DFT results

r2SCAN with HSE06 band edges predicts that O vacancy in Sm2CoScO6 (space group P21/c) (site 4e at 0.33 0.03 0.24) (remark: further charges may be stable) has a zero-phonon line for electron capture in charge state +2 of 2.31 eV, a lattice reorganization energy λ (e⁻ capture, initial q = +2) of 0.60 eV and a photoluminescence linewidth at room temperature for recombination of a conduction-band electron with the defect in charge state +2 of 0.50 eV.
r2SCAN with HSE06 band edges gives the silicon self-interstitial (Siᵢ) in X1 phase yttrium orthosilicate (remark: further charges may be stable) a (3-/2-) thermodynamic transition level below the conduction band edge of 0.48 eV.
r²SCAN gives Ti₄Co₂Ni₃ (space group C2/m) a mean spins by Hirshfeld partitioning (Co) of 1.24 μB.
r²SCAN predicts that ordered Ga₀.₅Al₀.₅P (space group P4̄m2) has a Ga root mean square displacement (1D RMSD) at 0 K of 0.042 Å, an Al root mean square displacement (1D RMSD) at 0 K of 0.051 Å and a P root mean square displacement (1D RMSD) at 0 K of 0.047 Å.
r2SCAN with HSE06 band edges predicts that the gallium self-interstitial (Gaᵢ) in perovskite YGaO₃ (space group Pnma) (Δμ at the growth limit of lowest defect ΔH_f) (remark: further charges may be stable) has a formation energy (charge +2, Fermi level at VBM) of -1.44 eV.
r2SCAN with spin–orbit coupling gives holes in zirconium diarsenide (space group Pnma) (remark: The undoped crystal's own electrons and holes change the coefficient by 10 μV/K or more up to 10²⁰ per cm³ at 300 K, up to 10²¹ at 600 K and up to 10²¹ at 900 K, and the second set's often at heavier doping and lower temperature too. Those values, of which some even have their sign reversed, hang on the overlap, and on giving electrons and holes the same relaxation time. r2SCAN can close a real gap. HSE06 gives these bands no gap) an absolute Seebeck coefficient S(T = 300 K) at doping level N = 1e+19 cm⁻³ of -12 uV/K.
r²SCAN predicts that the 197Au Mössbauer spectrum of Hf₂AuAl (space group Amm2) has a ΔE_Q(Au) of 3.98 mm/s, an electric field gradient V_zz at Au of 37.5 ×10²¹ V/m² and a gold electric field gradient (EFG) asymmetry parameter of 0.05.
r2SCAN with HSE06 band edges predicts that magnesium-site manganese (MnMg) in ordered Mg₀.₅Zn₀.₅S (space group P4̄m2) (Δμ at the growth limit of lowest defect ΔH_f) has a formation energy (charge +3, Fermi level at VBM) of 0.06 eV, a formation energy (charge +2, Fermi level at VBM) of -0.53 eV, a formation energy (charge +1, Fermi level at VBM) of -0.54 eV and a formation energy (charge 0, Fermi level at VBM) of 0.01 eV.
r2SCAN+rVV10 gives Yb(OH)₂Cl (space group Pnma) (T/K = 300) a four-phonon share of heat-carrying phonon scattering in per cent of 6 and an off-diagonal contribution to lattice thermal conductivity in percent of 4.
r2SCAN with spin–orbit coupling gives InSb₂S₄Cl (space group C2/m) a Seebeck coefficient S of the undoped material at 900 K along the axis of second-highest conductivity of -28 uV/K.
r2SCAN with HSE06 band edges predicts that titanium-site niobium (NbTi) in TiGe₂O₆ (space group C2/c) (Δμ at the growth limit of lowest defect ΔH_f) (remark: further charges may be stable) has a formation energy (charge +1, Fermi level at VBM) of -3.46 eV, a formation energy (charge 0, Fermi level at VBM) of 1.01 eV and a formation energy (charge -1, Fermi level at VBM) of 7.07 eV.
r²SCAN predicts that BaPtZn₂Ge (space group I4mm) has an electric field gradient V_zz at Pt of -14.7 ×10²¹ V/m² and a platinum electric field gradient (EFG) asymmetry parameter of 0.00.
r²SCAN predicts that the 193Ir Mössbauer spectrum of Ba₈IrAgAu₂ (space group P2/m) has a ΔE_Q(Ir) of 0.25 mm/s, an electric field gradient V_zz at Ir of 1.59 ×10²¹ V/m² and an iridium electric field gradient (EFG) asymmetry parameter of 0.51.
r2SCAN with HSE06 band edges gives antisite indium on the niobium sublattice (InNb) in indium niobate (space group P2/c) (Δμ at the growth limit of lowest defect ΔH_f) a formation energy (charge +4, Fermi level at VBM) of 1.40 eV, a formation energy (charge +3, Fermi level at VBM) of 1.69 eV, a formation energy (charge +2, Fermi level at VBM) of 2.27 eV, a formation energy (charge +1, Fermi level at VBM) of 3.45 eV, a formation energy (charge -1, Fermi level at VBM) of 5.12 eV and a formation energy (charge -2, Fermi level at VBM) of 6.76 eV.
HSE06 gives antisite sulfur on the phosphorus sublattice (SP) in CuGePS (space group R3m) a (0/+) thermodynamic transition level above the valence band edge of 0.44 eV, a (0/+) thermodynamic transition level below the conduction band edge of 0.20 eV, a (-/0) thermodynamic transition level above the valence band edge of 0.62 eV and a (-/0) thermodynamic transition level below the conduction band edge of 0.02 eV.
r2SCAN+rVV10 predicts that R3m Sb₂TeSe₂ (0001) covered by Cmc2₁ Cs₂Se₃ (110) has a potential step due to the interface dipole of -0.62 eV.
r²SCAN predicts that Y3IrPd2Sn3 (space group P-62m) has an electric field gradient V_zz at Y of -0.52 ×10²¹ V/m², an electric field gradient V_zz at Ir of 5.55 ×10²¹ V/m², an iridium electric field gradient (EFG) asymmetry parameter of 0.00, an Ir NQCC (absolute value) of 109 MHz and a highest nuclear quadrupole resonance frequency of iridium of 54.7 MHz.
r2SCAN+rVV10 gives Ca₃Cu₂ (space group Cmc2₁) a width of the hyperbolic frequency range of 0.00 eV.
r²SCAN gives amorphous tantalum-nickel (52 at.% Ta and 48 at.% Ni) (remark: a learned potential made the glass) a modulus of elasticity in tension of 134.205 GPa.
r²SCAN gives Tl3Np2O7 (space group P-1) an atomic volume of 17.4 Å^3/atom.
HSE06 predicts that Tl2CoBr2F2 (space group C2/m) has a calculated bandgap energy of 3.91 eV.
r²SCAN predicts that Au4GeBi (space group F-43m) has an electric field gradient V_zz at Au of -27.1 ×10²¹ V/m², a gold electric field gradient (EFG) asymmetry parameter of 0.00, an Au NQCC (absolute value) of 358 MHz and a highest nuclear quadrupole resonance frequency of gold of 179 MHz.
r²SCAN gives InHfIrO6 (space group P42nm) a Hf NQCC (absolute value) of 1541 MHz, a highest nuclear quadrupole resonance frequency of hafnium of 329 MHz, an electric field gradient V_zz at Ir of 24.1 ×10²¹ V/m², an iridium electric field gradient (EFG) asymmetry parameter of 0.17, an Ir NQCC (absolute value) of 475 MHz and a highest nuclear quadrupole resonance frequency of iridium of 239 MHz.
r²SCAN predicts that the 193Ir Mössbauer spectrum of ZrIrSi₂ (space group Cmcm) has a ΔE_Q(Ir) of 2.81 mm/s, an electric field gradient V_zz at Ir of 16.8 ×10²¹ V/m² and an iridium electric field gradient (EFG) asymmetry parameter of 0.74.